Calculated properties

formula	space group	method	result
Cu2NiTeO6	I212121	r2SCAN+U	copper 3d occupation number per atom 9.2; normalized first moment of the occupied Cu 3d projected density of states about the VBM -3.47 eV; nickel 3d occupation number per atom 8.2; normalized first moment of the occupied Ni 3d projected density of states about the VBM -2.77 eV; tellurium 5s occupation number per atom 0.7; normalized first moment of the occupied Te 5s projected density of states about the VBM -10.28 eV
ordered YIn0.5Ga4.5	P4/mmm	r2SCAN	yttrium 4d occupation number per atom 2.4; Y 4d-band center vs. EF (occupied states) -2.74 eV; indium 5s occupation number per atom 1.1; In 5s-band center vs. EF (occupied states) -4.68 eV; indium 5p occupation number per atom 1.7; In 5p-band center vs. EF (occupied states) -4.98 eV
WCrNi14	P4/mmm	r2SCAN	tungsten 5d occupation number per atom 5.1; W 5d-band center vs. EF (occupied states) -3.89 eV; chromium 3d occupation number per atom 5.0; Cr 3d-band center vs. EF (occupied states) -2.54 eV; nickel 3d occupation number per atom 8.8; Ni 3d-band center vs. EF (occupied states) -2.23 eV
LiRhGa2	Fm-3m	r2SCAN	rhodium 4d occupation number per atom 8.5; Rh 4d-band center vs. EF (occupied states) -2.78 eV; gallium 4s occupation number per atom 1.1; Ga 4s-band center vs. EF (occupied states) -7.26 eV; gallium 4p occupation number per atom 2.2; Ga 4p-band center vs. EF (occupied states) -3.73 eV
Sr2MnZn2As2O2	I4/mmm	r2SCAN	manganese 3d occupation number per atom 5.2; Mn 3d-band center vs. EF (occupied states) -4.13 eV; zinc 3d occupation number per atom 10; Zn 3d-band center vs. EF (occupied states) -8.87 eV; arsenic 4s occupation number per atom 1.8; As 4s-band center vs. EF (occupied states) -12.34 eV
YFe2B2	P-1	r2SCAN	yttrium 4d occupation number per atom 2.1; Y 4d-band center vs. EF (occupied states) -2.64 eV; iron 3d occupation number per atom 6.7; Fe 3d-band center vs. EF (occupied states) -2.54 eV; boron 2p occupation number per atom 2.7; B 2p-band center vs. EF (occupied states) -3.58 eV
CaMgPt	Pnma	r2SCAN	platinum 5d occupation number per atom 9.6; Pt 5d-band center vs. EF (occupied states) -3.11 eV
γ-trilithium vanadate	-	r2SCAN	vanadium 3d occupation number per atom 2.9; normalized first moment of the occupied V 3d projected density of states about the VBM -2.68 eV; oxygen 2p occupation number per atom 5.0; normalized first moment of the occupied O 2p projected density of states about the VBM -1.57 eV
K2Sc2SnS6	C2/m	r2SCAN+rVV10	potassium 3p occupation number per atom 6.0; normalized first moment of the occupied K 3p projected density of states about the VBM -13.00 eV; scandium 3d occupation number per atom 1.5; tin 5s occupation number per atom 1.1; normalized first moment of the occupied Sn 5s projected density of states about the VBM -7.60 eV; tin 5p occupation number per atom 2.0
SrCrHO2	P4/mmm	r2SCAN	chromium 3d occupation number per atom 4.4; normalized first moment of the occupied Cr 3d projected density of states about the VBM -2.65 eV; oxygen 2p occupation number per atom 5.2; normalized first moment of the occupied O 2p projected density of states about the VBM -3.58 eV; hydrogen 1s occupation number per atom 1.3; normalized first moment of the occupied H 1s projected density of states about the VBM -5.07 eV
Cs4CeAc3S8	R-3m	r2SCAN+rVV10	cesium 5p occupation number per atom 5.9; normalized first moment of the occupied Cs 5p projected density of states about the VBM -9.37 eV; cerium 5d occupation number per atom 1.6; cerium 4f occupation number per atom 1.2; normalized first moment of the occupied Ce 4f projected density of states about the VBM -0.25 eV; actinium 6d occupation number per atom 1.7
rubidium pentahydrogen bis(phosphate)	C2/c	r2SCAN	rubidium 4p occupation number per atom 6.0; normalized first moment of the occupied Rb 4p projected density of states about the VBM -7.75 eV; hydrogen 1s occupation number per atom 0.4; normalized first moment of the occupied H 1s projected density of states about the VBM -7.05 eV; phosphorus 3p occupation number per atom 1.1; normalized first moment of the occupied P 3p projected density of states about the VBM -4.95 eV
Sr2ZnSbO6	P21/c	r2SCAN	oxygen 2p occupation number per atom 5.2; O 2p-band center vs. EF (occupied states) -1.85 eV
Y6RuIn2	Pmm2	r2SCAN	yttrium 4d occupation number per atom 1.9; Y 4d-band center vs. EF (occupied states) -1.44 eV; ruthenium 4d occupation number per atom 7.5; Ru 4d-band center vs. EF (occupied states) -2.01 eV; indium 5s occupation number per atom 1.2; In 5s-band center vs. EF (occupied states) -5.57 eV
CsTlWCl6	P312	r2SCAN+U+rVV10	cesium 5p occupation number per atom 6.0; normalized first moment of the occupied Cs 5p projected density of states about the VBM -7.37 eV; thallium 6s occupation number per atom 2.0; normalized first moment of the occupied Tl 6s projected density of states about the VBM -3.61 eV; thallium 6p occupation number per atom 0.7; tungsten 5d occupation number per atom 4.2
SrPt2Zn2	I4/mmm	r2SCAN	platinum 5d occupation number per atom 9.4; Pt 5d-band center vs. EF (occupied states) -3.14 eV; zinc 3d occupation number per atom 10; Zn 3d-band center vs. EF (occupied states) -7.29 eV
GeSi2As3	C2/m	r2SCAN+rVV10	germanium 4s occupation number per atom 1.3; normalized first moment of the occupied Ge 4s projected density of states about the VBM -9.25 eV; germanium 4p occupation number per atom 2.5; silicon 3p occupation number per atom 2.6; arsenic 4s occupation number per atom 1.7; normalized first moment of the occupied As 4s projected density of states about the VBM -10.63 eV
FeRh2Zn	Fm-3m	r2SCAN	iron 3d occupation number per atom 6.4; Fe 3d-band center vs. EF (occupied states) -3.39 eV; rhodium 4d occupation number per atom 8.6; Rh 4d-band center vs. EF (occupied states) -2.30 eV; zinc 3d occupation number per atom 10; Zn 3d-band center vs. EF (occupied states) -6.76 eV
BiRhSe	P213	r2SCAN	selenium 4p occupation number per atom 4.4; normalized first moment of the occupied Se 4p projected density of states about the VBM -3.67 eV
MgIn5Ga2	I4/mmm	r2SCAN	gallium 4p occupation number per atom 1.7; Ga 4p-band center vs. EF (occupied states) -3.53 eV
Dion–Jacobson perovskite RbSr2Nb3O10	-	r2SCAN	rubidium 4p occupation number per atom 6.0; normalized first moment of the occupied Rb 4p projected density of states about the VBM -9.02 eV; niobium 4d occupation number per atom 2.6; normalized first moment of the occupied Nb 4d projected density of states about the VBM -3.52 eV; oxygen 2p occupation number per atom 5.0; normalized first moment of the occupied O 2p projected density of states about the VBM -2.10 eV
C4H12Co2N2O8P2	P-1	r2SCAN+U+rVV10	carbon 2p occupation number per atom 2.8; normalized first moment of the occupied C 2p projected density of states about the VBM -5.76 eV; phosphorus 3p occupation number per atom 1.1; normalized first moment of the occupied P 3p projected density of states about the VBM -5.47 eV; oxygen 2p occupation number per atom 5.1; normalized first moment of the occupied O 2p projected density of states about the VBM -3.32 eV
CuP2Se6	C2/c	r2SCAN+rVV10	copper 3d occupation number per atom 9.7; Cu 3d-band center vs. EF (occupied states) -2.14 eV; phosphorus 3p occupation number per atom 3.0; selenium 4p occupation number per atom 4.3; Se 4p-band center vs. EF (occupied states) -2.87 eV
Rb3Ag2FeF9	P-3m1	r2SCAN+U	fluorine 2p occupation number per atom 5.7; F 2p-band center vs. EF (occupied states) -4.25 eV
HfIr4Sn6	I-42m	r2SCAN	hafnium 5d occupation number per atom 2.7; Hf 5d-band center vs. EF (occupied states) -2.89 eV; iridium 5d occupation number per atom 8.2; Ir 5d-band center vs. EF (occupied states) -3.46 eV; tin 5s occupation number per atom 1.4; Sn 5s-band center vs. EF (occupied states) -8.39 eV
Ca5Ge3O	I4/mcm	r2SCAN	germanium 4s occupation number per atom 1.7; Ge 4s-band center vs. EF (occupied states) -7.51 eV; germanium 4p occupation number per atom 3.9; Ge 4p-band center vs. EF (occupied states) -1.22 eV; oxygen 2p occupation number per atom 5.4; O 2p-band center vs. EF (occupied states) -3.49 eV
Au14SnSb	Amm2	r2SCAN	antimony 5s occupation number per atom 1.8; Sb 5s-band center vs. EF (occupied states) -9.42 eV; antimony 5p occupation number per atom 3.4; Sb 5p-band center vs. EF (occupied states) -3.77 eV
La2Ni8As	Amm2	r2SCAN	arsenic 4s occupation number per atom 1.6; As 4s-band center vs. EF (occupied states) -12.24 eV; arsenic 4p occupation number per atom 3.8; As 4p-band center vs. EF (occupied states) -4.55 eV
LaZnGeO	P4/nmm	r2SCAN	germanium 4s occupation number per atom 1.6; Ge 4s-band center vs. EF (occupied states) -8.21 eV; germanium 4p occupation number per atom 3.5; Ge 4p-band center vs. EF (occupied states) -2.10 eV; oxygen 2p occupation number per atom 4.7; O 2p-band center vs. EF (occupied states) -3.80 eV
Ca2Ni2Rh3B4	Fmmm	r2SCAN	nickel 3d occupation number per atom 8.8; Ni 3d-band center vs. EF (occupied states) -2.36 eV; rhodium 4d occupation number per atom 8.3; Rh 4d-band center vs. EF (occupied states) -3.74 eV; boron 2p occupation number per atom 2.6; B 2p-band center vs. EF (occupied states) -4.07 eV
KTlGa2Br8	R-3	r2SCAN+rVV10	potassium 3p occupation number per atom 6.0; normalized first moment of the occupied K 3p projected density of states about the VBM -11.92 eV; thallium 6s occupation number per atom 2.0; normalized first moment of the occupied Tl 6s projected density of states about the VBM -3.19 eV; thallium 6p occupation number per atom 0.6; gallium 4s occupation number per atom 0.9
DyAuIn	P-62m	r2SCAN	indium 5p occupation number per atom 2.4; In 5p-band center vs. EF (occupied states) -2.83 eV